Compound	Symmetry	System	Theory	Remark	Result
scheelite lanthanum orthoniobate	-	-	DFT (r2SCAN)	-	formation energy -3.5 eV/atom
CrO5P	-	2D sheet	HSE12s	-	electron affinity 5.4 eV
ordered CdSe0.5Te0.5	Pmc2_1	-	hybrid DFT (HSE06)	-	volume 32 Å³/atom
AsGaIn4P4	Imm2	(010) slab, 4.1 Å film	hybrid DFT (HSE06)	-	calculated band gap 2.1 eV
Ca3IrO6	R-3	-	DFT (r2SCAN)	-	lattice constant a 9.404 Å; lattice constant c 10.88 Å; density 4.885 g/cm³; mean distance to the nearest neighbour 2.055 Å; mean distance from Ca to its 6 nearest neighbours 2.346 Å
Cd2CsPb2Rb3	Pm	-	evGW0@r2SCAN	-	calculated band gap 0.7 eV
Mo2NbW	Immm	(100) slab, 9.5 Å film	hybrid DFT (HSE06)	doubtful: it includes the strain energy of another functional's geometry	surface energy 3.8 J/m2
Ni6Cu4Sn3Bi	Cm	Sb substituting for Sn (8-fold site), 1 in 9	DFT (r2SCAN)	doubtful: the cells may differ in a second way, such as a distortion that only some of them made, so their differences needn't come from the stated change	density of states within about 0.4 eV of the Fermi level 0.537 states/eV per atom
Mg4S7SeZn4	Pm	chlorine on the sulfur site (Cl(S)) (site 5 of 7), 1 in 14	DFT-LDA	doubtful: the moment doesn't fit the electron count, so bands are partly filled on this k-mesh	calculated widest gap near the Fermi level 1.267 eV; calculated gap between filled and empty levels 0.000 eV
BaMnP2S8	P-3	-	MACE-MPA-0 (machine-learned potential)	without LO-TO splitting	highest zone-center phonon 494 cm-1
Al6P5Sb	P3m1	-	DFT (PBEsol)	-	density of states within about 0.4 eV of the Fermi level 0.066 states/eV per atom
Cu3Pt4Sn	I4/mmm	(100) slab, 10.0 Å film	DFT (r2SCAN)	doubtful	density of states within about 0.2 eV of the Fermi level 0.480 states/eV per atom